Q: What does r2SCAN+U+rVV10 give for NiLiCl4 [P-1]?
A: The in-plane electron effective mass is 2.5 m_0, the density-of-states mass of conduction electrons is 9.0 m_0, the effective density of states in the conduction band at 300 K is 6.8e+20 cm⁻³, the energy distance to the next-lowest conduction band with the same spin orientation is 1.60 eV, the hole effective mass is 2.6 m_0 and the mh* (∥ layers) is 2.2 m_0.